crystal  symmetry  case  functional  remark  result  experiment
La6CN2  #2  -  DFT (r2SCAN)  -  DOS within ~0.2 eV of EF 0.831 states/eV per atom  -
BaIrNiAs2  #119  -  r²SCAN-L  -  DOS within ~0.2 eV of EF 0.920 states/eV per atom  -
Ti4RuAlN2  P-6m2  (11-20) surface, 7.3 Å film  DFT-PBEsol  -  DOS within ~0.2 eV of EF 0.720 states/eV per atom  -
Ti2Pd2Ag  #127  -  optB88-vdW  -  DOS within ~0.2 eV of EF 0.956 states/eV per atom  -
HfZr3N2  Amm2  -  hybrid DFT (HSE06)  -  DOS within ~0.2 eV of EF 0.359 states/eV per atom  -
Ni2MnGa  #139  -  r²SCAN-L  -  DOS within ~0.2 eV of EF 0.391 states/eV per atom; Fermi velocity averaged over the Fermi surface 5.433 10⁵ m/s; spin polarisation of the electronic states near the Fermi level 10.62 %; largest local spin magnetic moment μ_spin 3.387 Bohr magnetons  Ni2MnGa (L2_1 austenite, Fm-3m): ordered moment 3.84 μB (for Mn, neutron diffraction)
TiTaAl(10-10) surface  #194  t_film = 15.8 Å  HSE12  -  DOS within ~0.2 eV of EF 0.395 states/eV per atom  -
Y4ScCu5(110) surface  #123  t_film = 9.6 Å  DFT-PBEsol  -  DOS within ~0.2 eV of EF 0.897 states/eV per atom  -
Mg4PtPdGe2  #187  -  DFT (LDA)  -  DOS within ~0.2 eV of EF 0.246 states/eV per atom  -
NbCoAl(010) surface  #62  t_film = 3.9 Å  hybrid DFT (HSE06)  -  DOS within ~0.2 eV of EF 0.397 states/eV per atom  -
MoPt5  -  (010) film, about 12 Å thick, with Ir for the outermost Pt  DFT (r2SCAN)  -  DOS within ~0.2 eV of EF 0.995 states/eV per atom  -
Fe5Si(10-10) surface  #164  t_film = 6.8 Å  hybrid DFT (HSE06)  -  DOS within ~0.2 eV of EF 0.317 states/eV per atom; spin polarisation of the electronic states near the Fermi level -13.86 %; largest local spin magnetic moment μ_spin 3.058 Bohr magnetons  -
ZnNbF6  R-3  (11-20) surface, 10.5 Å film  DFT-PBEsol  -  DOS within ~0.2 eV of EF 1.224 states/eV per atom  -
Nb(10-10) surface  #194  t_film = 9.4 Å  DFT-PBEsol  -  DOS within ~0.2 eV of EF 1.220 states/eV per atom  -
CaYPt4Sn2  #187  -  r²SCAN+SOC  -  DOS within ~0.2 eV of EF 0.489 states/eV per atom  -
Cs2TcF6  P-3m1  (11-20) surface, 12.4 Å film  r²SCAN+SOC  doubtful: the average over energy may be far from the value at the Fermi level itself, and can even change the other way  DOS within ~0.2 eV of EF 1.543 states/eV per atom  -